Calculations on WRu2 (space group P-3m1) with r²SCAN yield an elastic Debye temperature of 357.3 K.
With r²SCAN, we obtain for D022 HfAl3 (space group I4/mmm) an elastic Debye temperature of 490.4 K.